Crystal, Space group, Case, Method, Result
yttrium copper antimonide (Y3Cu3Sb4), No. 220, "Bi_Sb, 1 in 16", DFT (PBEsol), ΔE_sub 0.54 eV
YZnSn2, -, "(100) film, about 9 Å thick, with Si for the outermost Sn", SG4, N(E) within ~0.2 eV of EF 0.424 states/eV per atom
CoCu3Al intermetallic, No. 107, -, DFT (PBEsol), magnetization M 0.32 Bohr magnetons per atom
MgZr9In2 intermetallic, No. 123, "neutral H_i, 24-atom cell", DFT (PBEsol), N(E) within ~0.4 eV of EF 0.894 states/eV per atom
Mg2Ge2Sb3As, No. 5, -, hybrid DFT (HSE06), excess enthalpy over a mechanical mixture of I-42d MgGeAs2 and I-42d MgGeSb2 9.869 meV per atom
Ca8PdAu5Zn2 intermetallic, No. 42, -, r2SCAN+rVV10, mean atomic volume 24.8 Å^3/atom
barium manganese carbide (BaMn2C2), No. 139, -, DFT (PBEsol), mean atomic volume 14.2 Å^3/atom
Zr2Nb2CN3, No. 160, -, SevenNet-0 (machine-learned potential), modulus of rigidity (Hill average) 89.97 GPa; aggregate Young's modulus Y (VRH) 243.1 GPa; elastic stiffness c11 382.3 GPa; elastic stiffness c12 199.9 GPa; elastic stiffness c13 229.4 GPa; elastic stiffness c33 365.1 GPa